monoclinic HfO2 (P21/c), Mg on Hf's site next to interstitial Cu, charge 0, spin 1/2, about C1 symmetry, nucleus: Cu with 4 O at 1.90 to 1.95 Å, 1 Mg at 2.46 Å and 1 Hf at 2.65 Å, part of the defect and with the most spin by DD-PBE0 on HSE06 geometries (remark: not checked against measurements) -> quadrupole coupling eQVzz/h of ⁶³Cu 37.3 MHz
α-Al2O3 (R-3c), La on Al's site next to interstitial Cu, charge 0, spin 1/2, about C1 symmetry, nucleus: Cu with 3 O at 1.95 to 2.00 Å and 1 Al at 2.17 Å, part of the defect and with the most spin by DD-PBE0 on HSE06 geometries (remark: not checked against measurements; this charge is never the stable one) -> quadrupole coupling eQVzz/h of ⁶³Cu 16.8 MHz